DFT results

a-InGaZnO<sub>4</sub>, O atom (neighbours In at 2.10 Å (which has 5 O), In at 2.12 Å (5 O), In at 2.13 Å (5 O); 2.85 Å from the defect) at an O vacancy (charge +2; the missing O was bonded to 1 In, 1 Ga and 1 Zn; nearest metals Zn at 2.3 Å, In at 2.6 Å, Ga at 2.7 Å, Zn at 3.2 Å and In at 3.4 Å)
functional: r2SCAN ΔSCF
remark: not checked against measurements; a learned potential made the glass; without the cell's charged background, about 0.2 eV higher per unit of positive charge
E<sub>B</sub>(O 1s) − ⟨E<sub>B</sub>(O 1s, defect-free film)⟩: 0.10 eV